DFT results

Formula & Space group & System & Functional & Remark & Result & expt. \\
\hline
tetragonal SrCuGaSi2 & I-4m2 & - & r2SCAN meta-GGA & - & lattice parameter a 4.288 Å; lattice constant c 10.02 Å; crystal density 4.992 g/cm^3; avg. NN distance r_NN 2.615 Å; separation of the closest pair of atoms 2.397 Å & - \\
triclinic SrV2P4O14 & P-1 & substitutional N on the P site (site 1 of 2), 1 in every 8 substituted & GGA-PBEsol & - & lattice parameter a 4.766 Å; unit cell dimension b 7.107 Å; lattice constant c 7.747 Å; doped-site bond distance d_avg, averaged over the 4 nearest neighbours 1.540 Å; relative change in mean atomic volume -1.583 % & - \\
monoclinic Pb6SnSSe6 & Cm & - & r2SCAN meta-GGA & - & lattice parameter a 7.502 Å; unit cell dimension b 4.332 Å; lattice constant c 24.89 Å & - \\
Na2AuSb & Cmcm & P substituting for Sb, 1 in 8 & r2SCAN meta-GGA & - & lattice parameter a 9.175 Å; unit cell dimension b 7.468 Å; lattice constant c 5.854 Å; doped-site bond distance d_avg, averaged over the 2 nearest neighbours 2.400 Å; relative change in mean atomic volume -2.039 % & - \\
monoclinic Sn5Ge7 & P2 & - & r2SCAN meta-GGA & - & lattice parameter a 6.059 Å; unit cell dimension b 6.068 Å; lattice constant c 9.549 Å & - \\
tetragonal TiAg3Zn12 & P4/mmm & - & r2SCAN meta-GGA & - & lattice parameter a 4.020 Å; lattice constant c 14.65 Å & - \\
SnSbAs2 & R3m & Bi substituting for Sn, 1 in 7 & r2SCAN+rVV10 & - & lattice parameter a 3.944 Å; lattice constant c 23.50 Å; doped-site bond distance d_avg, averaged over the 3 nearest neighbours 2.744 Å; relative change in mean atomic volume 2.610 % & - \\
orthorhombic YNbN2O & Pmc2_1 & - & HSE06 hybrid DFT & - & lattice parameter a 3.625 Å; unit cell dimension b 6.151 Å; lattice constant c 5.789 Å; crystal density 5.810 g/cm^3; avg. NN distance r_NN 2.013 Å; separation of the closest pair of atoms 1.877 Å & - \\
SrCaMgPSb & Cc & - & r2SCAN meta-GGA & - & lattice parameter a 4.425 Å; unit cell dimension b 16.86 Å; lattice constant c 7.704 Å & - \\
monoclinic YCuSe2 & P2_1/c & substitutional La on the Y site, 1 in every 8 substituted & r2SCAN meta-GGA & - & lattice parameter a 6.649 Å; unit cell dimension b 7.327 Å; lattice constant c 7.083 Å; doped-site bond distance d_avg, averaged over the 11 nearest neighbours 3.191 Å; relative change in mean atomic volume 1.308 % & - \\
Pb4Cd2Sn2AsTe7 & Cm & middle pair & GGA-PBEsol & - & lattice parameter a 17.48 Å; unit cell dimension b 8.753 Å; lattice constant c 12.63 Å; minimum As–As separation 6.171 Å & - \\
monoclinic Mg2Cd3Zn3S8 & Pm & substitutional Cu on the Mg site (site 2 of 2), 1 in every 4 substituted & r2SCAN meta-GGA & - & lattice parameter a 6.452 Å; unit cell dimension b 3.934 Å; lattice constant c 13.93 Å; doped-site bond distance d_avg, averaged over the 4 nearest neighbours 2.323 Å; relative change in mean atomic volume -1.499 % & - \\
triclinic CrTiCN & P-1 & - & GGA-PBEsol & - & lattice parameter a 2.938 Å; unit cell dimension b 5.016 Å; lattice constant c 5.160 Å & - \\
cubic NbIrCo4 & F-43m & - & r2SCAN meta-GGA & - & lattice parameter a 6.674 Å & - \\
orthorhombic W2TiMoSe8 & Pmm2 & - & r2SCAN+rVV10 & - & lattice parameter a 3.332 Å; unit cell dimension b 12.98 Å; lattice constant c 5.817 Å & - \\
hexagonal MoWS2Te2 & P-6m2 & substitutional Bi on the Mo site, 1 in every 4 substituted & rev-vdW-DF2 & - & lattice parameter a 3.298 Å; lattice constant c 14.29 Å; doped-site bond distance d_avg, averaged over the 6 nearest neighbours 3.116 Å; relative change in mean atomic volume 4.988 % & - \\
tetragonal Ba2Zn & I4/mmm & substitutional Mg on the Zn site, 1 in every 9 substituted & r2SCAN meta-GGA & - & lattice parameter a 4.173 Å; lattice constant c 15.28 Å; doped-site bond distance d_avg, averaged over the 8 nearest neighbours 3.622 Å; relative change in mean atomic volume 1.521 % & - \\
monoclinic HfZr4TiN6 & Pm & substitutional O on the N site (next to 2 Ti and 4 Zr), 1 in every 12 substituted & r2SCAN meta-GGA & - & lattice parameter a 5.550 Å; unit cell dimension b 3.204 Å; lattice constant c 7.835 Å; doped-site bond distance d_avg, averaged over the 6 nearest neighbours 2.341 Å; relative change in mean atomic volume 0.208 % & - \\
In3Ga2P5 & I-4m2 & Te substituting for P (next to 2 Ga and 2 In), 10% Te & r2SCAN meta-GGA & - & lattice parameter a 4.122 Å; lattice constant c 28.84 Å; doped-site bond distance d_avg, averaged over the 4 nearest neighbours 2.778 Å; relative change in mean atomic volume 4.538 % & - \\
MgB4 & Pnma & Cr substituting for Mg, 1 in 8 & r2SCAN meta-GGA & - & lattice parameter a 5.458 Å; unit cell dimension b 4.377 Å; lattice constant c 7.417 Å; doped-site bond distance d_avg, averaged over the 5 nearest neighbours 2.420 Å; relative change in mean atomic volume -0.246 % & - \\
monoclinic Bi2Fe4SO8 & Pm & pair arrangement: intermediate & r2SCAN meta-GGA & not the ground state & lattice parameter a 8.318 Å; unit cell dimension b 6.144 Å; lattice constant c 8.484 Å; minimum S–S separation 3.583 Å & - \\
hexagonal Sc4InN3 & P6_3/mmc & - & r2SCAN meta-GGA & - & lattice parameter a 3.226 Å; lattice constant c 25.18 Å & - \\
monoclinic RbO2F2 & C2/m & - & GGA-PBEsol & - & lattice parameter a 6.690 Å; unit cell dimension b 4.400 Å; lattice constant c 6.941 Å; crystal density 2.527 g/cm^3; avg. NN distance r_NN 1.811 Å; conventional unit cell angle β 90.05 deg & - \\
Hf5ZrN4O6 & Cm & F substituting for O (site 2 of 6), 16.7% F & r2SCAN meta-GGA & - & lattice parameter a 10.41 Å; unit cell dimension b 4.125 Å; lattice constant c 10.58 Å; doped-site bond distance d_avg, averaged over the 3 nearest neighbours 2.290 Å; relative change in mean atomic volume 1.249 % & - \\
tetragonal CaRu2BSi2 & P4/mmm & - & r2SCAN meta-GGA & - & lattice parameter a 4.112 Å; lattice constant c 5.301 Å; crystal density 5.728 g/cm^3; avg. NN distance r_NN 2.272 Å; average nearest-neighbor distance around Si (CN = 5) 2.493 Å & - \\
monoclinic Sr2O5I & C2 & - & r2SCAN meta-GGA & - & lattice parameter a 10.81 Å; unit cell dimension b 4.817 Å; lattice constant c 6.755 Å; crystal density 4.321 g/cm^3; avg. NN distance r_NN 2.039 Å; conventional unit cell angle β 123.4 deg & - \\
Sn4Ge5Si7 & P3m1 & Pb substituting for Si (site 5 of 7), 1 in 21 & r2SCAN meta-GGA & - & lattice parameter a 4.108 Å; lattice constant c 27.09 Å; doped-site bond distance d_avg, averaged over the 4 nearest neighbours 2.710 Å; relative change in mean atomic volume 1.513 % & - \\
rhombohedral Sc3AlO6 & R-3 & - & HSE06 hybrid DFT & - & lattice parameter a 8.667 Å; lattice constant c 10.10 Å & - \\
monoclinic In4Se3S2 & C2/m & - & r2SCAN meta-GGA & - & lattice parameter a 13.39 Å; unit cell dimension b 3.954 Å; lattice constant c 9.832 Å; conventional unit cell angle β 120.9 deg & - \\
1T-HfTe2 & - & - & r2SCAN+rVV10 & - & lattice parameter a 3.973 Å; lattice constant c 6.764 Å & a = 3.95, c = 6.69 Å (1T) \\
monoclinic AgCd2InS4 & Cm & substitutional Sb on the Cd site (site 2 of 2), 1 in every 8 substituted & r2SCAN meta-GGA & - & lattice parameter a 14.99 Å; unit cell dimension b 4.110 Å; lattice constant c 7.186 Å; doped-site bond distance d_avg, averaged over the 4 nearest neighbours 2.680 Å; relative change in mean atomic volume 0.290 % & - \\
monoclinic In3Ga3AlSb7 & Cm & - & r2SCAN meta-GGA & - & lattice parameter a 7.743 Å; unit cell dimension b 4.470 Å; lattice constant c 25.73 Å & - \\